compound  symmetry  functional  remark  ΔHf [eV atom⁻¹]
ordered MnSe₀.₅Te₀.₅  #99  DFT-LDA  -  -0.12
Cd2 Mg1 O3  #36  GGA-PBEsol  -  -1.59
O5 Sn1 W1  #6  RPBE  doubtful: it includes the strain energy of another functional's geometry  -1.61
Pd2CoNiTi2Si2  Pm  GGA-PBEsol  -  -0.47